Relaxed structures from a DFT study of Ni on Zn's site in MgZn7Se8 (F-43m)

They can include metastable forms and reference structures, such as a clean host or a free molecule. Learned potentials proposed many of the starting structures, and made any amorphous part.

A periodic cell (Mg4NiSe32Zn27, charge +2), relaxed in HSE06:
64
Lattice="0 11.4043 0 -11.4043 0 0 0 0 11.4043" pbc="T T T"
Mg -0.023 0.051 0.042
Zn -2.852 2.784 0.004
Zn -11.36 5.701 0
Zn -2.843 8.561 0.009
Se -4.28 1.422 1.436
Se -7.109 4.277 1.426
Se -9.977 7.151 1.411
Se -7.164 10.006 1.429
Se -9.982 1.679 1.542
Se -1.285 4.176 1.518
Se -4.207 7.145 1.474
Se -1.452 9.969 1.472
Zn -5.697 2.868 2.833
Zn -8.529 5.721 2.764
Zn -0.004 8.554 2.841
Zn -2.901 11.363 2.85
Zn -8.565 0.006 2.909
Ni -0.054 2.767 2.91
Zn -2.847 5.692 2.919
Zn -5.726 8.538 2.858
Se -9.997 4.133 4.039
Se -7.152 1.474 4.227
Se -1.441 1.479 4.25
Se -1.446 7.166 4.242
Se -4.28 4.264 4.281
Se -7.164 7.108 4.269
Se -4.267 9.924 4.255
Se -10.005 9.995 4.269
Zn -8.561 2.786 5.703
Zn -5.713 5.703 5.703
Mg -0.022 5.654 5.655
Zn -2.866 8.537 5.716
Zn -8.568 8.552 5.705
Mg -5.712 11.394 5.709
Zn -0.012 11.375 5.734
Zn -2.909 2.855 5.76
Se -10.006 1.434 7.118
Se -1.459 4.238 7.146
Se -7.162 4.273 7.099
Se -9.974 7.139 7.122
Se -4.289 7.117 7.134
Se -1.445 9.969 7.137
Se -4.274 1.444 7.188
Se -7.184 9.95 7.156
Zn -8.558 5.726 8.532
Zn -5.714 8.558 8.549
Zn -5.724 2.845 8.571
Zn -0.008 2.866 8.553
Zn -2.846 5.703 8.552
Zn -0.011 8.539 8.565
Zn -8.572 11.398 8.553
Zn -2.867 11.387 8.568
Se -1.449 1.462 9.937
Se -9.975 4.296 9.949
Se -7.17 7.172 9.936
Se -7.16 1.43 9.993
Se -4.213 4.234 9.963
Se -1.425 7.105 10.006
Se -9.975 9.983 9.969
Se -4.287 9.971 9.993
Zn -8.516 2.947 11.366
Mg -5.669 5.74 11.373
Zn -8.562 8.57 11.382
Zn -5.716 11.4 11.401

A periodic cell (Mg4NiSe32Zn27, charge +4), relaxed in HSE06:
64
Lattice="0 11.4043 0 -11.4043 0 0 0 0 11.4043" pbc="T T T"
Zn -2.834 2.8 0.014
Zn -8.582 2.905 0.042
Zn -11.393 5.673 0.03
Mg -0.01 0.054 0.055
Se -4.294 1.43 1.413
Se -7.108 4.275 1.436
Se -9.966 7.167 1.399
Se -1.461 9.934 1.427
Se -7.154 10.021 1.432
Se -4.201 7.158 1.473
Se -1.325 4.168 1.581
Se -10.037 1.614 1.654
Zn -8.461 5.811 2.749
Zn -5.704 2.862 2.836
Zn -0.026 8.547 2.821
Zn -5.707 8.553 2.846
Zn -2.937 11.315 2.762
Zn -2.861 5.705 2.93
Zn -8.546 11.399 2.939
Ni -0.001 2.877 3.046
Se -9.884 4.252 4.019
Se -1.45 1.418 4.087
Se -7.143 1.491 4.239
Se -1.438 7.176 4.243
Se -4.245 9.94 4.25
Se -4.286 4.281 4.287
Se -7.114 7.163 4.287
Se -9.996 9.972 4.262
Mg -5.706 0.004 5.712
Zn -8.541 2.839 5.7
Zn -2.871 2.837 5.678
Mg -11.383 5.679 5.653
Zn -5.722 5.711 5.721
Zn -2.853 8.54 5.709
Zn -8.577 8.559 5.726
Zn -0.005 11.389 5.687
Se -9.992 1.447 7.085
Se -1.433 4.227 7.11
Se -7.149 4.294 7.13
Se -4.263 7.134 7.138
Se -1.429 10.001 7.114
Se -4.23 1.469 7.167
Se -9.958 7.154 7.151
Se -7.171 9.963 7.163
Zn -8.575 0.011 8.546
Zn -0.019 2.843 8.541
Zn -2.837 5.673 8.518
Zn -5.719 8.557 8.545
Zn -5.719 2.851 8.567
Zn -8.571 5.723 8.569
Zn -0.002 8.558 8.566
Zn -2.861 11.399 8.561
Se -1.441 1.461 9.943
Se -7.158 7.183 9.946
Se -7.176 1.455 10.012
Se -4.185 4.23 9.953
Se -9.985 4.277 9.985
Se -1.408 7.092 9.995
Se -9.965 9.999 9.959
Se -4.283 9.985 9.981
Zn -5.73 0 11.384
Mg -5.664 5.722 11.362
Zn -2.857 8.529 11.365
Zn -8.562 8.585 11.369

A periodic cell (Mg4NiSe32Zn27, charge +4, net moment 2 μB), relaxed in HSE06 with forces of up to 0.15 eV/Å left:
64
Lattice="0 11.4043 0 -11.4043 0 0 0 0 11.4043" pbc="T T T"
Mg -0.008 0.019 0.008
Zn -8.583 2.854 0.028
Zn -0.011 5.692 0.006
Zn -8.566 8.547 0.002
Zn -2.864 8.547 0.003
Zn -5.726 11.391 0.004
Se -4.286 1.425 1.418
Se -1.441 4.239 1.403
Se -9.976 7.121 1.425
Se -1.453 9.945 1.443
Se -7.146 9.99 1.427
Se -10.01 1.534 1.524
Se -7.161 4.25 1.451
Se -4.242 7.164 1.454
Zn -2.835 0.013 2.841
Zn -2.861 5.693 2.847
Zn -8.58 0.013 2.853
Zn -5.715 2.856 2.856
Ni -11.388 2.973 2.872
Zn -8.54 5.709 2.86
Zn -0.012 8.55 2.858
Zn -5.697 8.566 2.851
Se -7.158 1.461 4.23
Se -1.361 1.497 4.206
Se -1.462 7.161 4.229
Se -4.215 9.967 4.223
Se -9.886 4.248 4.288
Se -4.276 4.278 4.268
Se -7.114 7.144 4.28
Se -9.977 9.98 4.269
Zn -0.01 0.011 5.691
Zn -8.517 2.812 5.739
Zn -2.841 2.85 5.69
Zn -5.699 5.702 5.712
Mg -0.008 5.721 5.714
Zn -8.556 8.561 5.716
Zn -2.854 8.554 5.695
Mg -5.696 11.402 5.695
Se -9.978 1.431 7.127
Se -4.226 1.472 7.144
Se -1.453 4.248 7.149
Se -7.112 4.292 7.138
Se -4.265 7.141 7.124
Se -1.419 9.995 7.107
Se -9.935 7.178 7.166
Se -7.155 9.961 7.16
Zn -2.86 11.399 8.549
Zn -5.703 2.835 8.563
Zn -0.009 2.858 8.552
Zn -8.564 5.706 8.564
Zn -2.853 5.696 8.55
Zn -5.713 8.553 8.555
Zn -0.004 8.563 8.56
Zn -8.566 11.397 8.562
Se -1.455 1.46 9.921
Se -4.236 4.245 9.934
Se -7.163 7.173 9.938
Se -7.143 1.437 9.984
Se -9.978 4.278 9.97
Se -1.423 7.13 9.971
Se -9.947 9.959 9.953
Se -4.275 9.986 9.969
Zn -2.881 2.805 11.378
Mg -5.71 5.704 11.398

A periodic cell (Mg4NiSe32Zn27, charge -2), relaxed in HSE06:
64
Lattice="0 11.4043 0 -11.4043 0 0 0 0 11.4043" pbc="T T T"
Mg -5.7 5.688 0.014
Zn -8.565 8.54 0.024
Zn -2.841 8.548 0.021
Zn -5.69 11.4 0.019
Mg -11.357 0.056 0.064
Zn -8.592 2.773 0.073
Zn -2.8 2.903 0.057
Zn -0.053 5.638 0.064
Se -4.257 1.419 1.432
Se -9.97 7.105 1.442
Se -7.115 9.964 1.433
Se -10.009 1.521 1.546
Se -7.154 4.242 1.46
Se -1.36 4.201 1.501
Se -4.25 7.154 1.465
Se -1.447 9.954 1.458
Zn -8.587 0.048 2.798
Zn -2.8 5.645 2.799
Zn -2.788 0.049 2.92
Zn -5.696 2.844 2.859
Ni -0.044 2.846 2.853
Zn -8.592 5.63 2.929
Zn -11.392 8.549 2.86
Zn -5.7 8.545 2.878
Se -1.342 1.501 4.2
Se -10.01 4.156 4.18
Se -7.147 1.445 4.258
Se -4.255 4.269 4.284
Se -7.12 7.122 4.293
Se -1.45 7.143 4.254
Se -9.966 9.984 4.28
Se -4.237 9.95 4.254
Zn -0.053 0.056 5.647
Mg -11.356 5.638 5.646
Zn -2.786 2.781 5.653
Zn -8.588 2.905 5.653
Zn -5.69 5.682 5.707
Zn -8.562 8.548 5.709
Zn -2.837 8.549 5.702
Mg -5.693 11.402 5.705
Se -9.965 1.423 7.123
Se -7.116 4.269 7.143
Se -4.264 7.124 7.134
Se -1.415 9.978 7.128
Se -4.236 1.45 7.156
Se -1.447 4.245 7.151
Se -9.959 7.141 7.159
Se -7.147 9.943 7.163
Zn -2.837 0.001 8.557
Zn -11.393 2.843 8.557
Zn -5.7 2.825 8.562
Zn -8.565 5.677 8.566
Zn -2.841 5.681 8.559
Zn -5.696 8.545 8.562
Zn -0.011 8.543 8.563
Zn -8.562 11.399 8.559
Se -7.12 1.41 9.984
Se -1.45 1.449 9.963
Se -4.25 4.237 9.952
Se -9.97 4.26 10.002
Se -7.154 7.15 9.956
Se -1.424 7.12 9.986
Se -9.96 9.947 9.965
Se -4.264 9.973 9.982

A periodic cell (Mg4NiSe32Zn27, charge -2, net moment 2 μB), relaxed in HSE06:
64
Lattice="0 11.4043 0 -11.4043 0 0 0 0 11.4043" pbc="T T T"
Mg -11.381 0.03 0.043
Zn -5.693 0 0.016
Zn -8.57 2.818 0.045
Zn -2.838 2.87 0.026
Mg -5.694 5.693 0.007
Zn -0.018 5.676 0.026
Zn -8.563 8.543 0.025
Zn -2.833 8.55 0.01
Se -4.259 1.419 1.436
Se -1.413 4.255 1.424
Se -9.971 7.107 1.438
Se -7.125 9.975 1.439
Se -9.974 1.491 1.506
Se -7.146 4.245 1.458
Se -4.245 7.16 1.464
Se -1.45 9.95 1.464
Zn -8.577 0.025 2.836
Zn -2.828 5.665 2.821
Zn -2.828 0.012 2.886
Zn -5.691 2.847 2.855
Ni -0.057 2.861 2.883
Zn -8.559 5.668 2.887
Zn -5.709 8.543 2.867
Zn -11.39 8.551 2.855
Se -9.941 4.209 4.227
Se -1.445 7.136 4.247
Se -7.145 1.446 4.258
Se -1.411 1.412 4.272
Se -4.252 4.262 4.28
Se -7.119 7.118 4.284
Se -4.242 9.931 4.251
Se -9.97 9.979 4.285
Zn -0.017 0.015 5.69
Zn -2.819 2.807 5.683
Zn -8.564 2.869 5.691
Mg -11.364 5.663 5.677
Zn -5.687 5.685 5.7
Zn -8.551 8.548 5.7
Zn -2.837 8.536 5.707
Mg -5.692 11.395 5.709
Se -9.969 1.419 7.127
Se -1.444 4.236 7.148
Se -7.115 4.267 7.138
Se -4.266 7.117 7.133
Se -1.414 9.965 7.136
Se -4.243 1.449 7.171
Se -9.948 7.149 7.164
Se -7.157 9.944 7.166
Zn -8.554 0.003 8.561
Zn -11.391 2.848 8.555
Zn -5.709 2.833 8.566
Zn -8.558 5.679 8.564
Zn -2.832 5.689 8.55
Zn -5.691 8.55 8.557
Zn -0.003 8.543 8.567
Zn -2.84 11.393 8.563
Se -4.247 4.238 9.941
Se -7.128 1.421 9.994
Se -1.452 1.451 9.958
Se -9.969 4.267 9.996
Se -1.417 7.121 9.981
Se -7.158 7.154 9.957
Se -9.954 9.949 9.965
Se -4.269 9.974 9.991

A periodic cell (Mg4NiSe32Zn27, charge +2, net moment 2 μB), relaxed in HSE06:
64
Lattice="0 11.4043 0 -11.4043 0 0 0 0 11.4043" pbc="T T T"
Mg -11.393 0.012 0.017
Zn -8.56 2.853 0.012
Zn -2.854 8.556 -0.001
Se -4.274 1.423 1.43
Se -1.474 4.303 1.401
Se -9.977 7.122 1.429
Se -7.134 9.983 1.425
Se -9.959 1.494 1.522
Se -7.152 4.248 1.457
Se -4.242 7.171 1.462
Se -1.449 9.952 1.456
Zn -2.833 0.008 2.847
Zn -5.705 2.854 2.844
Ni -0.019 2.913 2.793
Zn -8.56 5.688 2.844
Zn -0.009 8.548 2.844
Zn -2.882 5.726 2.893
Zn -5.708 8.558 2.863
Zn -8.545 11.383 2.882
Se -7.155 1.465 4.238
Se -1.356 1.482 4.223
Se -9.957 4.184 4.213
Se -1.449 7.162 4.249
Se -4.226 9.959 4.236
Se -4.273 4.273 4.282
Se -7.131 7.124 4.273
Se -9.978 9.975 4.276
Zn -11.398 0 5.697
Mg -5.69 0.002 5.7
Zn -8.544 2.817 5.721
Zn -2.832 2.849 5.69
Mg -11.392 5.685 5.689
Zn -5.713 5.699 5.705
Zn -8.557 8.542 5.71
Zn -2.854 8.556 5.704
Se -9.978 1.429 7.134
Se -7.135 4.28 7.125
Se -4.274 7.132 7.125
Se -1.42 9.993 7.116
Se -4.226 1.469 7.151
Se -1.45 4.25 7.157
Se -9.946 7.155 7.16
Se -7.158 9.956 7.153
Zn -5.707 2.839 8.546
Zn -2.855 5.699 8.546
Zn -5.711 8.553 8.549
Zn -0.003 8.558 8.545
Zn -2.854 11.399 8.547
Zn -0.01 2.855 8.554
Zn -8.56 5.702 8.558
Zn -8.557 11.392 8.56
Se -1.45 1.455 9.945
Se -4.242 4.244 9.938
Se -7.156 7.164 9.945
Se -7.131 1.433 9.985
Se -9.976 4.275 9.987
Se -1.426 7.136 9.974
Se -9.947 9.95 9.954
Se -4.273 9.983 9.978
Zn -2.883 2.807 11.376
Zn -11.4 5.714 11.387
Mg -5.7 5.703 11.403
Zn -8.561 8.545 11.4
Zn -5.713 11.396 11.402

A periodic cell (Mg4NiSe32Zn27, charge +4, net moment 2 μB), relaxed in HSE06:
64
Lattice="0 11.4043 0 -11.4043 0 0 0 0 11.4043" pbc="T T T"
Mg -11.385 0.01 0.015
Zn -8.564 2.851 0.015
Mg -5.698 5.702 0
Zn -2.859 8.558 0.002
Zn -5.715 11.398 0.003
Se -4.27 1.423 1.429
Se -1.482 4.315 1.398
Se -9.972 7.125 1.427
Se -7.128 9.982 1.421
Se -9.948 1.487 1.519
Se -7.153 4.247 1.457
Se -4.232 7.174 1.464
Se -1.45 9.952 1.453
Zn -5.709 2.853 2.845
Ni -0.02 2.905 2.779
Zn -8.57 5.681 2.849
Zn -0.018 8.549 2.846
Zn -2.837 0.007 2.855
Zn -2.881 5.732 2.904
Zn -5.712 8.553 2.863
Zn -8.541 11.38 2.885
Se -7.16 1.474 4.231
Se -1.355 1.479 4.223
Se -9.963 4.176 4.2
Se -4.223 9.957 4.231
Se -4.271 4.273 4.282
Se -7.131 7.123 4.268
Se -1.445 7.17 4.253
Se -9.976 9.977 4.274
Mg -5.698 0.005 5.699
Zn -8.548 2.824 5.721
Zn -2.836 2.846 5.695
Mg -11.382 5.682 5.691
Zn -5.719 5.697 5.708
Zn -8.56 8.541 5.715
Zn -2.858 8.555 5.704
Zn -0.004 11.401 5.705
Se -9.975 1.431 7.13
Se -4.223 1.473 7.15
Se -7.132 4.282 7.124
Se -4.272 7.133 7.122
Se -1.42 9.991 7.117
Se -1.448 4.25 7.156
Se -9.94 7.159 7.161
Se -7.156 9.954 7.152
Zn -2.86 5.699 8.547
Zn 0 8.555 8.549
Zn -5.709 2.842 8.551
Zn -0.018 2.852 8.556
Zn -8.561 5.705 8.562
Zn -5.714 8.552 8.552
Zn -8.559 11.39 8.563
Zn -2.858 11.403 8.551
Se -1.448 1.454 9.94
Se -4.234 4.241 9.934
Se -7.151 7.166 9.943
Se -9.94 9.946 9.947
Se -7.128 1.434 9.982
Se -9.972 4.276 9.985
Se -1.425 7.136 9.973
Se -4.272 9.984 9.974
Zn -2.878 2.808 11.379
Zn -0.002 5.715 11.39
Zn -8.562 8.543 11.399

A periodic cell (Mg4NiSe32Zn27, charge +2), relaxed in DD-RSH-CAM:
64
Lattice="0 11.4043 0 -11.4043 0 0 0 0 11.4043" pbc="T T T"
Mg -11.398 0.032 0.019
Zn -5.718 0 0.01
Zn -2.841 2.847 0.012
Zn -11.402 5.695 0.007
Zn -2.852 8.555 0.015
Se -4.269 1.429 1.427
Se -7.139 4.267 1.435
Se -1.382 4.256 1.444
Se -9.974 7.139 1.418
Se -7.14 9.988 1.429
Se -9.955 1.52 1.472
Se -4.237 7.153 1.463
Se -1.445 9.97 1.456
Zn -5.706 2.858 2.84
Zn -8.556 5.696 2.829
Zn -0.004 8.552 2.848
Zn -8.575 0.019 2.852
Ni -0.042 2.807 2.888
Zn -2.836 5.686 2.857
Zn -5.725 8.538 2.852
Zn -2.882 11.375 2.861
Se -7.156 1.467 4.236
Se -9.958 4.224 4.184
Se -1.447 7.16 4.247
Se -1.471 1.399 4.308
Se -4.269 4.274 4.273
Se -7.143 7.123 4.276
Se -4.27 9.931 4.254
Se -9.987 9.995 4.272
Mg -5.713 0.004 5.695
Zn -8.573 2.846 5.684
Zn -2.882 2.839 5.733
Mg -11.394 5.68 5.672
Zn -5.715 5.687 5.699
Zn -2.863 8.537 5.707
Zn -8.568 8.553 5.701
Zn -0.024 11.382 5.723
Se -9.991 1.437 7.116
Se -7.141 4.274 7.119
Se -1.452 4.255 7.14
Se -4.288 7.121 7.128
Se -9.964 7.157 7.143
Se -7.164 9.962 7.149
Se -1.438 9.967 7.143
Se -4.272 1.448 7.176
Zn -8.575 -0.001 8.549
Zn -8.559 5.71 8.54
Zn -5.723 2.849 8.568
Zn -0.009 2.86 8.553
Zn -2.855 5.693 8.554
Zn -0.014 8.539 8.565
Zn -5.715 8.557 8.55
Zn -2.864 11.399 8.568
Se -1.451 1.462 9.947
Se -7.16 7.164 9.945
Se -7.144 1.426 9.982
Se -4.243 4.245 9.953
Se -9.975 4.29 9.968
Se -1.432 7.121 9.99
Se -9.966 9.967 9.953
Se -4.284 9.978 9.99
Zn -8.555 2.873 11.401
Mg -5.688 5.72 11.389
Zn -8.562 8.564 11.394

A periodic cell (Mg4NiSe32Zn27, charge +1, net moment 3 μB), relaxed in DD-RSH-CAM:
64
Lattice="0 11.4043 0 -11.4043 0 0 0 0 11.4043" pbc="T T T"
Mg -11.389 0.012 0.008
Zn -8.559 2.839 0.012
Zn -8.559 8.543 0.004
Zn -2.85 8.554 0.001
Zn -5.709 11.394 0.004
Se -4.279 1.425 1.426
Se -7.152 4.254 1.448
Se -1.48 4.309 1.379
Se -9.985 7.12 1.429
Se -7.14 9.983 1.427
Se -1.445 9.962 1.445
Se -9.956 1.466 1.478
Se -4.261 7.172 1.45
Zn -5.703 2.851 2.85
Ni -0.014 2.912 2.821
Zn -0.006 8.547 2.849
Zn -2.832 0.006 2.854
Zn -8.549 5.693 2.858
Zn -2.871 5.712 2.858
Zn -5.704 8.562 2.857
Zn -8.555 11.397 2.864
Se -7.148 1.452 4.249
Se -1.449 7.147 4.247
Se -4.237 9.96 4.245
Se -1.399 1.447 4.257
Se -9.931 4.237 4.261
Se -4.275 4.276 4.276
Se -7.124 7.133 4.276
Se -9.98 9.973 4.277
Zn -11.398 0.002 5.695
Mg -5.687 0.002 5.697
Zn -8.54 2.827 5.718
Zn -2.832 2.841 5.693
Mg -11.386 5.698 5.695
Zn -5.703 5.694 5.706
Zn -8.551 8.544 5.71
Zn -2.846 8.55 5.7
Se -9.98 1.426 7.136
Se -4.24 1.458 7.148
Se -7.131 4.279 7.13
Se -1.445 4.258 7.144
Se -4.278 7.135 7.124
Se -7.15 9.964 7.145
Se -1.423 9.99 7.114
Se -9.953 7.157 7.16
Zn -5.705 2.839 8.547
Zn -2.848 5.697 8.546
Zn -0.004 8.561 8.547
Zn -2.848 11.398 8.549
Zn -0.006 2.851 8.555
Zn -8.558 5.696 8.561
Zn -5.706 8.552 8.552
Zn -8.552 11.393 8.56
Se -4.26 4.253 9.936
Se -7.13 1.429 9.98
Se -1.451 1.45 9.951
Se -9.984 4.275 9.984
Se -1.43 7.142 9.964
Se -7.155 7.157 9.951
Se -9.955 9.954 9.957
Se -4.278 9.985 9.975
Zn -2.876 2.827 11.382
Mg -5.699 5.702 11.403
Zn -0.007 5.707 11.392

A periodic cell (Mg4NiSe32Zn27, net moment 2 μB), relaxed in DD-RSH-CAM:
64
Lattice="0 11.4043 0 -11.4043 0 0 0 0 11.4043" pbc="T T T"
Mg -11.389 0.02 0
Zn -5.703 0.005 0.003
Zn -2.836 2.858 0.008
Zn -2.845 8.557 0.004
Se -4.268 1.429 1.424
Se -7.136 4.265 1.437
Se -1.394 4.274 1.427
Se -9.973 7.138 1.418
Se -7.129 9.986 1.426
Se -1.442 9.968 1.444
Se -9.954 1.486 1.452
Se -4.242 7.155 1.454
Zn -8.561 0.017 2.842
Zn -5.697 2.858 2.844
Zn -8.55 5.703 2.835
Zn -2.836 5.693 2.844
Zn -5.715 8.543 2.848
Zn -11.402 8.559 2.846
Zn -2.874 11.379 2.85
Ni -0.044 2.806 2.893
Se -7.15 1.46 4.242
Se -9.956 4.248 4.215
Se -1.445 7.156 4.244
Se -1.476 1.38 4.323
Se -4.268 4.279 4.273
Se -7.134 7.124 4.274
Se -4.265 9.938 4.253
Se -9.978 9.989 4.271
Mg -5.703 0.008 5.694
Zn -8.562 2.859 5.685
Zn -2.874 2.853 5.728
Mg -11.39 5.701 5.681
Zn -5.703 5.7 5.696
Zn -2.853 8.543 5.702
Zn -8.555 8.559 5.695
Zn -0.003 11.382 5.725
Se -9.978 1.431 7.118
Se -7.13 4.275 7.119
Se -1.442 4.259 7.14
Se -4.277 7.124 7.127
Se -9.955 7.157 7.144
Se -7.152 9.961 7.145
Se -1.433 9.966 7.139
Se -4.265 1.449 7.168
Zn -8.554 0.006 8.547
Zn -11.402 2.856 8.547
Zn -8.551 5.708 8.542
Zn -2.845 5.699 8.55
Zn -5.702 8.559 8.547
Zn -2.853 -0.001 8.563
Zn -5.715 2.855 8.562
Zn -0.002 8.545 8.56
Se -1.446 1.457 9.95
Se -7.152 7.159 9.946
Se -9.954 9.961 9.949
Se -7.133 1.428 9.982
Se -4.243 4.248 9.951
Se -9.973 4.284 9.968
Se -1.426 7.126 9.981
Se -4.277 9.979 9.982
Zn -8.548 2.869 11.402
Zn -11.394 5.706 11.401
Mg -5.686 5.716 11.39
Zn -8.551 8.563 11.399

A periodic cell (Mg4NiSe32Zn27, charge -1, net moment 1 μB), relaxed in DD-RSH-CAM:
64
Lattice="0 11.4043 0 -11.4043 0 0 0 0 11.4043" pbc="T T T"
Mg -11.363 0.045 0.026
Zn -5.697 0.007 0.008
Zn -8.561 2.83 0.029
Zn -2.838 2.895 0.013
Zn -0.026 5.691 0.017
Zn -8.556 8.558 0.005
Zn -2.841 8.567 0.009
Se -4.264 1.433 1.422
Se -7.13 4.273 1.435
Se -1.434 4.297 1.422
Se -9.969 7.131 1.424
Se -4.258 7.17 1.443
Se -7.123 9.978 1.428
Se -1.438 9.976 1.444
Se -9.942 1.474 1.471
Zn -8.559 0.031 2.828
Ni -0.057 2.844 2.837
Zn -5.698 2.861 2.849
Zn -2.843 5.699 2.82
Zn -2.834 0.02 2.888
Zn -8.566 5.673 2.876
Zn -11.399 8.56 2.851
Zn -5.707 8.554 2.855
Se -9.956 4.229 4.224
Se -7.13 1.447 4.261
Se -1.427 1.43 4.284
Se -4.268 4.289 4.279
Se -7.124 7.134 4.275
Se -1.448 7.154 4.254
Se -4.255 9.95 4.255
Se -9.965 9.986 4.276
Mg -5.686 0.004 5.706
Zn -0.021 0.024 5.686
Zn -2.837 2.824 5.69
Zn -8.566 2.878 5.67
Mg -11.368 5.677 5.658
Zn -5.702 5.702 5.704
Zn -8.556 8.553 5.704
Zn -2.842 8.555 5.702
Se -9.963 1.432 7.128
Se -7.128 4.278 7.13
Se -1.441 4.268 7.139
Se -9.964 7.149 7.147
Se -4.273 7.136 7.128
Se -7.145 9.961 7.147
Se -1.421 9.981 7.133
Se -4.254 1.454 7.163
Zn -2.842 5.704 8.547
Zn -8.553 0.004 8.558
Zn -2.841 0.01 8.56
Zn -11.399 2.859 8.551
Zn -5.706 2.856 8.554
Zn -8.558 5.704 8.552
Zn -5.701 8.56 8.554
Zn 0.001 8.556 8.554
Se -4.258 4.265 9.942
Se -7.15 7.16 9.949
Se -7.119 1.432 9.975
Se -1.446 1.457 9.962
Se -9.969 4.283 9.981
Se -1.426 7.143 9.972
Se -9.961 9.961 9.959
Se -4.271 9.984 9.977
Mg -5.691 5.721 11.391

A periodic cell (Mg4NiSe32Zn27, charge -2), relaxed in DD-RSH-CAM:
64
Lattice="0 11.4043 0 -11.4043 0 0 0 0 11.4043" pbc="T T T"
Mg -5.698 5.689 0.013
Zn -8.565 8.542 0.024
Zn -2.84 8.546 0.022
Zn -5.691 11.4 0.019
Mg -11.353 0.059 0.066
Zn -8.596 2.774 0.078
Zn -2.796 2.905 0.06
Zn -0.055 5.634 0.068
Se -4.257 1.418 1.432
Se -9.969 7.104 1.441
Se -7.118 9.965 1.438
Se -10.018 1.517 1.544
Se -7.147 4.249 1.453
Se -1.358 4.197 1.505
Se -4.256 7.147 1.462
Se -1.441 9.961 1.451
Zn -8.592 0.052 2.798
Zn -2.796 5.642 2.797
Zn -2.784 0.052 2.92
Zn -5.696 2.844 2.859
Ni -0.044 2.844 2.855
Zn -8.597 5.625 2.929
Zn -11.393 8.549 2.86
Zn -5.699 8.545 2.877
Se -1.339 1.503 4.198
Se -10.019 4.159 4.184
Se -7.143 1.439 4.264
Se -4.255 4.27 4.285
Se -7.122 7.121 4.29
Se -1.446 7.137 4.26
Se -9.965 9.983 4.282
Se -4.242 9.958 4.257
Zn -0.052 0.06 5.643
Zn -2.782 2.782 5.649
Zn -8.594 2.905 5.649
Mg -11.351 5.636 5.642
Mg -5.692 -0.001 5.704
Zn -5.691 5.682 5.707
Zn -8.562 8.546 5.71
Zn -2.836 8.551 5.701
Se -9.964 1.421 7.124
Se -4.242 1.447 7.149
Se -7.119 4.264 7.141
Se -1.441 4.252 7.145
Se -4.264 7.124 7.135
Se -1.412 9.98 7.127
Se -9.966 7.135 7.154
Se -7.14 9.95 7.157
Zn -2.837 0.002 8.556
Zn -11.393 2.843 8.557
Zn -5.699 2.825 8.561
Zn -8.565 5.677 8.565
Zn -2.84 5.679 8.56
Zn -5.697 8.545 8.562
Zn -0.01 8.544 8.562
Zn -8.562 11.398 8.561
Se -7.122 1.414 9.986
Se -1.446 1.443 9.969
Se -4.256 4.24 9.959
Se -9.969 4.261 10.002
Se -7.15 7.144 9.962
Se -1.422 7.12 9.987
Se -9.967 9.952 9.971
Se -4.263 9.972 9.982

A periodic cell (Mg4NiSe32Zn27, charge +4), relaxed in DD-RSH-CAM with forces of up to 0.14 eV/Å left:
64
Lattice="0 11.4043 0 -11.4043 0 0 0 0 11.4043" pbc="T T T"
Mg -11.38 0.032 0.027
Zn -8.579 2.848 0.039
Mg -5.696 5.713 -0.001
Zn -0.031 5.689 0.018
Zn -8.572 8.552 0
Zn -5.724 11.394 0
Se -4.281 1.427 1.418
Se -1.481 4.291 1.404
Se -9.979 7.118 1.424
Se -7.13 9.98 1.422
Se -1.44 9.966 1.437
Se -9.955 1.485 1.521
Se -7.144 4.262 1.45
Se -4.243 7.182 1.452
Zn -2.844 0.004 2.838
Ni -0.004 2.917 2.842
Zn -0.019 8.548 2.844
Zn -5.71 2.855 2.854
Zn -8.551 5.706 2.862
Zn -2.877 5.713 2.868
Zn -5.702 8.564 2.86
Zn -8.548 11.396 2.868
Se -7.138 1.457 4.246
Se -1.382 1.467 4.225
Se -9.908 4.22 4.246
Se -1.445 7.154 4.237
Se -4.221 9.964 4.235
Se -4.282 4.287 4.282
Se -7.119 7.148 4.276
Se -9.98 9.982 4.261
Zn -0.012 0.012 5.683
Zn -8.529 2.834 5.721
Zn -2.843 2.835 5.684
Mg -11.377 5.69 5.677
Zn -5.717 5.707 5.721
Zn -8.569 8.556 5.718
Zn -2.846 8.552 5.698
Mg -5.686 11.401 5.702
Se -9.98 1.435 7.115
Se -7.127 4.293 7.144
Se -1.445 4.257 7.127
Se -4.268 7.146 7.124
Se -7.154 9.966 7.148
Se -1.421 9.999 7.107
Se -4.237 1.468 7.153
Se -9.953 7.166 7.157
Zn -2.845 5.698 8.543
Zn -2.85 0.001 8.553
Zn -5.707 2.841 8.563
Zn -0.018 2.857 8.55
Zn -8.577 5.709 8.574
Zn -5.716 8.556 8.557
Zn -0.009 8.567 8.554
Zn -8.569 11.402 8.56
Se -1.445 1.457 9.946
Se -4.239 4.26 9.933
Se -7.155 7.17 9.947
Se -7.142 1.439 9.983
Se -9.986 4.274 9.988
Se -1.42 7.136 9.967
Se -9.954 9.964 9.952
Se -4.273 9.989 9.972
Zn -2.873 2.828 11.389
Zn -2.852 8.554 11.401
